Computed values

crystal  space group  method  E_f [eV per atom]
Ba6Ag16N  Im-3m  DFT (r2SCAN)  -0.24
langbeinite-type K2Mn2(SO4)3  -  r2SCAN+U  -1.97
Cu3ZnMn4O12  Im-3  r2SCAN+U  -1.45
B2SO6  Ibam  DFT (r2SCAN)  -1.92